DFT results

Calculations on subsurface interstitial F under the Mo(110) surface (the most weakly bound atom of an adsorbed layer of 5.3 F atoms/nm² (3 per cell), with the others left on the surface, most stable site 2.15 to 4.3 Å deep) with r2SCAN+rVV10 on rescaled rev-vdW-DF2 geometries (remark: the same calculation in rev-vdW-DF2 missed its lab check on pure metals) yield an energy relative to F on the surface of 5.27 eV. With r2SCAN + Boltzmann transport, we obtain for fluorite CoSi2(110) with 8.3 O atoms per nm², deposited at random and annealed (average of 2 samples, 120 Å² surface supercell) (remark: this method missed its lab check on pure metals; the bare face reconstructs in this cell) a diffuseness 1 - p of electron scattering (share of drift momentum lost, 0 if specular) of 0.818, an added resistivity times thickness per surface of a thick film (averaged over current directions) of 14.19 μΩ cm nm, an added resistivity times thickness per surface of a thick film (current along [1-10]) of 15.43 μΩ cm nm and an added resistivity times thickness per surface of a thick film (current along [001]) of 12.94 μΩ cm nm. Calculations on the band of the C-H stretch of CH3 bonded to Si (one mode per cell) on amorphous SiO2 with 4.1 Si-CH3 per nm² (1.5 nm² surface cell) with rev-vdW-DF2 (remark: such values missed their lab check in r2SCAN+rVV10; one small patch, and a learned potential made the glass) yield a harmonic wavenumber of 3184 cm-1. With LAK on r2SCAN geometries, we obtain for an O atom (bonded to 2 In and 1 Zn; 3.60 Å from the defect) at an O vacancy holding one H (charge +1; as H on metal; the missing O was bonded to 3 In and 1 Ga; nearest metals Ga at 1.9 Å, In at 2.2 Å, In at 2.4 Å, In at 2.6 Å and Ga at 3.6 Å) in amorphous InGaZnO$_4$ (a-InGaZnO$_4$) (remark: such values missed their lab check; a learned potential made the glass) a quadrupole coupling C_Q of ¹⁷O of 3.46 MHz. Calculations on the reaction Al* + 3 F* + TMEDA(g) → Al vacancy + AlF3(TMEDA)(g) (TMEDA = tetramethylethylenediamine) at a top Al atom (originally bonded to 2 O and 2 F) on amorphous Al$_2$O$_3$ with 7.2 F/nm² (1.11 nm² supercell) with ωB97M-V//r2SCAN+rVV10 (remark: not checked against measurements; one patch of a glass that a learned potential made; the surface is metastable, as it has a lower form) yield an overall reaction energy per atom removed of 0.92 eV. With PBEsol on HSE06 geometries, we obtain for Ag on a lattice site complexed with H at an interstitial site in silicon (charge +1, spin 1/2, about C1 symmetry, nucleus: Si with 4 Si at 2.35 to 2.36 Å, 3.74 Å from the atom with the most spin) a net spin on the atom (in its Voronoi cell) of 0.028 electrons. Calculations on an F atom (bonded to 2 Hf of the surface) of reacted NF3 (split into NO (with O from the slab, with no bond to the surface) and 3 × F (on Hf)) on bare m-HfO$_2$(-111) surface (adsorption density 0.76 nm⁻²) with r2SCAN ΔSCF on r2SCAN+rVV10 geometries (remark: not checked against measurements; other products may be lower) yield a core-level F 1s binding-energy shift (relative to F bonded to N in gaseous NF3) of -4.38 eV, an initial-state part of the F 1s shift (relative to F bonded to N in gaseous NF3) of -2.53 eV and a final-state (screening) part of the F 1s shift (relative to F bonded to N in gaseous NF3) of -1.85 eV. With rev-vdW-DF2, we obtain for CH$_3$CH* dissociation to CH$_2$CH* + H* at the (0001) surface of cobalt a C-H distance in the transition state (breaking bond) of 1.52 Å, a magnitude of the transition state's imaginary frequency (rigid slab) of 891 cm-1, a net Bader charge on the adsorbate in the transition state of -0.50 e and a zero-point correction to the forward barrier of -0.12 eV. Calculations on the reaction N-H* + Hf(NMe2)4 → N-Hf(NMe2)3* + HNMe2 (Hf(NMe2)4 = tetrakis(dimethylamido)hafnium) at a full inhibitor layer of trichloro(propyl)silane (bound by Si(nPr)Cl3 + H* → SiC3H7Cl2* + HCl; 2.6 per nm²), less one molecule per cell, on amorphous Si$_3$N$_4$ film surface with NH$_2$ and NH site densities of 4.3 and 4.3 nm⁻², respectively (in-plane cell area 1.16 nm², pressure of the gas 10 Pa) with transition-state theory on optB88-vdW//r2SCAN+rVV10 (remark: not checked against measurements; its edge-sharing tetrahedra may be unusually reactive; one patch of a glass that a learned potential made; the slab has a lower form; with estimated vibrations) yield a log10 of the net rate per site in s⁻¹, ignoring competing reactions (150 °C) of -11.8, a log10 of the net rate per site in s⁻¹, ignoring competing reactions (250 °C) of -10.9 and a log10 of the net rate per site in s⁻¹, ignoring competing reactions (350 °C) of -10.2. Calculations on CH₃C(O)CHCHCHC* + O* -> CH₃C(O)CHCCHC* + OH* on Ru (0001) with harmonic transition-state theory on optB88-vdW//rev-vdW-DF2 (remark: the same calculation in rev-vdW-DF2 missed its lab check on barriers) yield a log10 of the forward rate constant in s⁻¹ (200 °C, per site at unit coverages) of -2.9, a log10 of the forward rate constant in s⁻¹ (300 °C, per site at unit coverages) of -0.1, a log10 of the forward rate constant in s⁻¹ (400 °C, per site at unit coverages) of 1.9 and a log10 of the backward rate constant in s⁻¹ (300 °C, per site at unit coverages) of 3.3. Calculations on the second transition state in the aqueous cleavage of the Si-N bond of Si(OH)3-N(SiH3)2 (a cluster model of silicon nitride) by H3PO4 with H3O⁺ (3 further explicit waters, etchant at 1 mol/L, its parts already together, associative path; at this point: Si-N breaks) with B3LYP-D4/C-PCM yield a Si-N distance (bond to the leaving group) of 2.461 Å and a magnitude of the imaginary frequency of 148 cm-1. Calculations on the reaction Ru(EtCp)2 → Ru(EtCp)* + EtCp* (Ru(EtCp)2 = bis(ethylcyclopentadienyl)ruthenium) at a full inhibitor layer of 1-octanethiol (bound by OctSH → C8H17S* + ½ H2; 6.1 per nm²), less one molecule per cell, on bare Cu(111) (1.48 nm² cell, gas at 10 Pa) with transition-state theory on rev-vdW-DF2//r2SCAN+rVV10 (remark: not checked against measurements; from a constrained structure, not a true saddle; the inhibitors move aside, over an unknown barrier; with estimated vibrations) yield a log10 of the rate constant of the reaction from the adsorbed state in s⁻¹ (250 °C) of -46.7. With DFT (r2SCAN), we obtain for t-Hf$_{0.5}$Zr$_{0.5}$O$_2$:B (P42/nmc) with 6.25% B on the cation sublattice and 1.56% charge-compensating V_O on the O sublattice (no applied stress, one SQS realization with cell contents Hf$_{15}$Zr$_{15}$B$_2$O$_{63}$) (remark: not checked against measurements; the tetragonal cell is distorted, and is tetragonal only on average) a mean optical permittivity of 4.74. Calculations on a ferroelectric o-phase (Pca21) Hf$_{0.5}$Zr$_{0.5}$O$_2$ (001) layer between two grounded Re (0001) contacts (8 cation planes thick, ordered alloy, hcp Re strained to fit the film, abrupt single-domain model, polarization counted from cubic fluorite, planes counted from the interface that the polarization points away from) with r2SCAN+rVV10 (remark: not checked against measurements; the electrode is strained by up to 5.5%) yield a mean cation Bader charge in cation plane 7 of 2.67 e and a mean cation Bader charge in cation plane 8 of 2.38 e. With hybrid DFT (HSE06), we obtain for substitutional Pb on the Si site in beta-silicon carbide an only stable charge of 0.00 e. With LAK on r2SCAN geometries, we obtain for GaN (P63mc) with Si on 2.08% of the Ga sites (9.2×10²⁰ cm⁻³) (periodic array of neutral dopants, at the undoped r2SCAN lattice, no spin-orbit coupling) (remark: not checked against measurements) a band velocity relative to the undoped band's (corrected for the array's band folding, at the Fermi surface) of 0.99, a spectral weight kept by the unfolded band (at the Fermi surface) of 99 %, a share of the band on Si (at the Fermi surface) of 0.5 % and a share of the band on the replaced atom before doping (at the Fermi surface) of 0.8 %.